Simulation summary

## Cu2NiSn (Amm2), +1.5% uniaxial strain along [100]
DFT-PBEsol results
mean density of states in a window of roughly ±0.2 eV centred on EF: 0.426 states/eV per atom
E_strain: 1.570 meV/atom
uniaxial stress (tension positive): 2.591 GPa

## Cu2STe (P3m1)
DFT-PBEsol results
mean density of states in a window of roughly ±0.2 eV centred on EF: 0.693 states/eV per atom

## 1T-niobium diselenide, ε_biax = -3% in the (0001) plane, all other strains zero
rev-vdW-DF2 results
mean density of states in a window of roughly ±0.2 eV centred on EF: 0.537 states/eV per atom
⟨vF⟩: 5.355 10⁵ m/s
E_strain: 21.20 meV/atom
half-trace of the in-plane stress tensor (compression negative): -5.700 GPa

## CuInO (Cmme), at 6 GPa
PBE+D3(BJ) results
remark: doubtful
mean density of states in a window of roughly ±0.2 eV centred on EF: 0.149 states/eV per atom

## Al4CuPt3 (R3)
DFT-PBE results
mean density of states in a window of roughly ±0.2 eV centred on EF: 0.237 states/eV per atom

## Cr3Si-type trimolybdenum silicide
DFT-PBEsol results
mean density of states in a window of roughly ±0.2 eV centred on EF: 0.490 states/eV per atom

## TiAs (titanium arsenide) (Fm-3m), with the lattice vectors of ZrAs
DFT (LDA) results
mean density of states in a window of roughly ±0.2 eV centred on EF: 0.935 states/eV per atom
⟨vF⟩: 3.782 10⁵ m/s
isotropic shear modulus μ (Hill approximation): 48.05 GPa
E_VRH: 114.8 GPa
elastic tensor component C11: 145.6 GPa
elastic tensor component C12: 21.17 GPa

## ScGe2InTe5 (P3m1), at 1 GPa
optB88-vdW results
mean density of states in a window of roughly ±0.2 eV centred on EF: 0.412 states/eV per atom

## Pt2Si2Y (I4/mmm)
r2SCAN+D3(BJ)-ATM results
mean density of states in a window of roughly ±0.2 eV centred on EF: 0.541 states/eV per atom

## Zn3Zr (I4/mmm), with the lattice vectors of ZrAl3
DFT (LDA) results
mean density of states in a window of roughly ±0.2 eV centred on EF: 0.749 states/eV per atom

## Hf3N4Ti (R-3m), (0001) plane strained biaxially by +2%
optB88-vdW results
mean density of states in a window of roughly ±0.2 eV centred on EF: 0.339 states/eV per atom
E_strain: 12.70 meV/atom
half-trace of the in-plane stress tensor (compression negative): 8.738 GPa

## CoFe3Ni2 (P3m1)
DFT-PBEsol results
mean density of states in a window of roughly ±0.2 eV centred on EF: 0.870 states/eV per atom
spin polarization near EF: -57.72 %
largest local magnetic moment (spin contribution): 2.612 Bohr magnetons

## Al3Ga3Zr2 (I-4m2), (001) plane strained biaxially by -0.8%
DFT-r2SCAN results
mean density of states in a window of roughly ±0.2 eV centred on EF: 0.229 states/eV per atom

## Al4PtTi3 (Pm), with the lattice vectors of Ti3PtSi4
MS2 results
mean density of states in a window of roughly ±0.2 eV centred on EF: 0.493 states/eV per atom

## MoAs (molybdenum monoarsenide) (P6_3/mmc)
DFT (LDA) results
mean density of states in a window of roughly ±0.2 eV centred on EF: 0.467 states/eV per atom

## CsCl-type RuTa
MS2 results
mean density of states in a window of roughly ±0.2 eV centred on EF: 1.518 states/eV per atom
⟨vF⟩: 3.388 10⁵ m/s

## Pt3S2Se4 (R3), (0001) plane strained biaxially by -1%
rev-vdW-DF2 results
remark: doubtful
mean density of states in a window of roughly ±0.2 eV centred on EF: 0.151 states/eV per atom

## Mo6AlPt (Pm-3)
DFT-PBE results
mean density of states in a window of roughly ±0.2 eV centred on EF: 0.600 states/eV per atom

## Si2TiV (Cmmm), -1.5% [001] uniaxial strain
DFT (LDA) results
mean density of states in a window of roughly ±0.2 eV centred on EF: 0.620 states/eV per atom
⟨vF⟩: 3.337 10⁵ m/s
E_strain: 1.567 meV/atom
uniaxial stress (tension positive): -2.648 GPa

## ReO3 (rhenium trioxide) (P6_322), (0001) plane strained biaxially by -1.5%
DFT-PBEsol results
mean density of states in a window of roughly ±0.2 eV centred on EF: 0.219 states/eV per atom
E_strain: 4.792 meV/atom
half-trace of the in-plane stress tensor (compression negative): -4.559 GPa

## GeHf2P4Zn (I-4)
DFT-PBE results
mean density of states in a window of roughly ±0.2 eV centred on EF: 0.350 states/eV per atom

## AgMo (Cmmm), (010) plane strained biaxially by -1.2%
WC results
mean density of states in a window of roughly ±0.2 eV centred on EF: 0.703 states/eV per atom
⟨vF⟩: 5.667 10⁵ m/s

## CHfNZr (R3m)
DFT-PBEsol results
mean density of states in a window of roughly ±0.2 eV centred on EF: 0.239 states/eV per atom
⟨vF⟩: 8.575 10⁵ m/s

## GaRu (P4/mmm), at 3 GPa
DFT-PBEsol results
mean density of states in a window of roughly ±0.2 eV centred on EF: 0.912 states/eV per atom
⟨vF⟩: 4.726 10⁵ m/s